Compound  Space group  Case  Theory  Remark  Result  lab value
M-type LuTaO4  -  Fe-for-Ta substitution, site fraction 1/4  RS-DDH  -  calculated maximum gap around the Fermi energy 2.773 eV; calculated occupied-unoccupied gap 2.773 eV; total spin moment per cell 3 Bohr magnetons; largest atomic spin magnetic moment 2.682 Bohr magnetons  -
AsS  P2_12_12_1, orthorhombic  -  HISS  -  calculated maximum gap around the Fermi energy 2.526 eV; calculated occupied-unoccupied gap 2.526 eV  AsS (realgar, P21/c): band gap = 2.5 eV
trigonal LiNbO3  -  Se-for-O substitution, site fraction 1/24  HSE06  doubtful: the cell isn't fully relaxed  calculated maximum gap around the Fermi energy 2.749 eV; calculated occupied-unoccupied gap 2.749 eV  undoped LiNbO3 (trigonal, R3c): band gap = 4.0 eV
TaV3O10  P-4m2, tetragonal  -  HSE06+D3(BJ)  -  calculated maximum gap around the Fermi energy 2.813 eV; calculated occupied-unoccupied gap 2.813 eV  -
hexagonal LaH3O3  P63/m  neutral La vacancy, 28-atom cell  PBEsol+D3(BJ)  -  calculated maximum gap around the Fermi energy 4.391 eV; calculated occupied-unoccupied gap 0.000 eV  -
HgZnS2  R3m, rhombohedral  neutral Hg-on-Zn antisite defect, calculated in a cell of 28 atoms  HSE06  -  calculated maximum gap around the Fermi energy 1.320 eV; calculated occupied-unoccupied gap 1.320 eV  -
AgC4N3  Ima2, orthorhombic  -  HSE06  -  calculated maximum gap around the Fermi energy 4.671 eV; calculated occupied-unoccupied gap 4.671 eV  -
SrSbAsO6  P312, trigonal  -  AM05  -  calculated maximum gap around the Fermi energy 3.385 eV; calculated occupied-unoccupied gap 3.385 eV  -